Calculated properties

Au_Zr in a-ZrB$_2$, site average | r2SCAN meta-GGA (remark: not checked against measurements; a learned potential made the glass; some hops differ from the host atom's; sites were chosen for an easy hop of the host's atom) | binding energy with an adjacent zirconium vacancy, positive when binding is favorable 0.50 eV